First-principles data

Calculations on rock salt Al0.75Sc0.25N with Mg on 8.33% of the cation sites and Si on 8.33% of the cation sites (stress-free, one quasi-random Al28Sc12Si4Mg4N48 cell) with r²SCAN+rVV10 yield an effective CN of Al of 5.8, a mean Al bond length of 2.052 Å, an effective CN of Sc of 5.9, a mean Sc bond length of 2.155 Å, an effective CN of Mg of 5.8 and a mean Mg bond length of 2.146 Å.

Calculations on layered hexagonal AlN alloyed with Mg and Ti (8.33% and 8.33% of the cation sublattice, respectively), flat layers imposed (clamped to the wurtzite phase's (0001) plane at +3% biaxial strain, one quasi-random Al40Mg4Ti4N48 cell) with r²SCAN+rVV10 yield an effective CN of Al of 4.2, a mean Al bond length of 1.906 Å, an effective CN of Mg of 4.6, a mean Mg bond length of 2.029 Å, an effective CN of Ti of 4.5 and a mean Ti bond length of 1.947 Å.

Calculations on wurtzite AlN alloyed with Sr and Ge at 25% and 25% of the cation sites, respectively (stress-free, one quasi-random Al24Sr12Ge12N48 cell) with r²SCAN+rVV10 yield an effective CN of Al of 3.8, a mean Al bond length of 1.910 Å, an effective CN of Sr of 4.3, a mean Sr bond length of 2.452 Å, an effective CN of Ge of 3.7 and a mean Ge bond length of 1.879 Å.

Calculations on Be+Sn co-substituted AlN in the zinc blende structure (cation site fractions: Be 25%, Sn 25%) (stress-free, one quasi-random Al24Be12Sn12N48 cell) with r²SCAN+rVV10 yield an effective CN of Al of 4.0, a mean Al bond length of 1.892 Å, an effective CN of Sn of 4.0, a mean Sn bond length of 2.046 Å, an effective CN of Be of 3.9 and a mean Be bond length of 1.822 Å.

With r²SCAN+rVV10, we obtain for layered hexagonal AlN alloyed with Sr and Hf (8.33% and 8.33% of the cation sublattice, respectively), flat layers imposed (stress-free, one quasi-random Al40Sr4Hf4N48 cell) an effective CN of Al of 4.2, a mean Al bond length of 1.952 Å, an effective CN of Sr of 4.9, a mean Sr bond length of 2.346 Å, an effective CN of Hf of 4.8 and a mean Hf bond length of 2.100 Å.